BLYP predicts that Ti₂NbNi₃Cu₃Al₃ [Imm2] (remark: doubtful: it includes the strain energy of another functional's geometry) has a mixing enthalpy with respect to F4̄3m TiNiCuAl and F4̄3m NbNiCuAl of -15.15 meV/atom.